BiAs<sub>7</sub>Te<sub>12</sub> (Pm) by r2SCAN+D3(BJ) (remark: doubtful: the gap is so narrow that the bands may be inverted) → directional harmonic mean hole mass ⟨1/m<sub>h</sub>*⟩⁻¹ 0.224 m_0
InB<sub>6</sub>As<sub>7</sub> (R3) by r2SCAN meta-GGA → directional harmonic mean hole mass ⟨1/m<sub>h</sub>*⟩⁻¹ 0.230 m_0, shear modulus (VRH average) 101.6 GPa, VRH-averaged elastic modulus E 237.8 GPa, elastic constant C<sub>11</sub> 262.5 GPa, elastic constant C<sub>12</sub> 50.32 GPa
SnHg<sub>2</sub>ZnTe<sub>4</sub> (tin mercury zinc telluride) (R3m) by r2SCAN meta-GGA → directional harmonic mean hole mass ⟨1/m<sub>h</sub>*⟩⁻¹ 0.408 m_0
Ag3SO4F (P-43m), -2.4% biaxial strain in the (001) plane by DFT-LDA → directional harmonic mean hole mass ⟨1/m<sub>h</sub>*⟩⁻¹ 1.281 m_0, total energy per atom referenced to zero strain 2.311 meV atom⁻¹, average in-plane stress (tensile positive) -1.309 GPa